## HfO2 [Pca21], (100) surface, 10.4 Å film
LDA results
remark: doubtful: a label or description may not fit the structure that was computed
electron affinity: 3.39 eV
experiment: HfO2 (phase not stated): electron affinity 2.5 eV

## NbAlAs₂Br₂ [Pm], 2D form, 1 monolayer
MS2 results
remark: doubtful
electron affinity: 4.98 eV

## Pd₂ThSi₂, (100)-oriented slab, thickness: approx. 10 Å
LDA results
calculated Eg: 0.00 eV

## Pd₂SrAs₂ [I4/mmm]
r2SCAN results
cell volume per atom: 19.9 Å3/atom

## InGaAlP3 [P3m1]
PBE results
minimum optical phonon frequency ω_min at the Γ point (imaginary modes negative): 58.57 cm-1

## InBi [P4/nmm], (100) surface, 12.4 Å film
AM05 results
calculated Eg: 0.00 eV

## zinc-blende Si₀.₅Ge₀.₅
WC results
cell volume per atom: 21.4 Å3/atom

## CsCl-type RuTi, (110)-oriented surface, slab thickness = 8.6 Å
PBEsol results
calculated Eg: 0.00 eV
experiment: bulk RuTi (B2, Pm-3m): band gap 0 eV (a metal, no gap)

## ordered SnSe₀.₅S₁.₅ [P3̄m1], 2D form, 1 monolayer
PBE0@PBE results
electron affinity: 4.68 eV

## GeSb₂Se₄ [R3m]
HSEsol results
calculated Eg^dir: 0.489 eV

## spinel In₂CdO₄, neutral interstitial H atom, 28-atom supercell, referenced to the pure elements
PBE results
energy of formation: 0.48 eV

## ordered In₀.₅Al₀.₅N [R3m], (112̄0)-oriented surface, slab thickness = 9.9 Å
PBEsol results
mean nearest-neighbor separation: 1.918 Å
slab thickness between the outermost nuclei: 8.705 Å
minimum nearest-neighbour distance: 1.809 Å

## TaNbSi2C4 [P3m1], neutral Ta interstitial, 32-atom cell, from the pure elements
PBEsol results
energy of formation: 1.44 eV

## Ni₂Pd [P3̄m1], (101̄0)-oriented surface, slab thickness = 9.1 Å
r2SCAN results
magnetic moment: 0.63 μ_B/atom

## LaNi2SnSi [I4mm]
r2SCAN+rVV10 results
electronic DOS in a window of about ±0.4 eV centered on the Fermi energy: 0.698 states/eV per atom

## BiBaLi [P6̄2m], (101̄0)-oriented surface, slab thickness = 7.3 Å
revTPSS results
remark: doubtful: it includes the strain energy of another functional's geometry
surface energy: 0.60 J/m2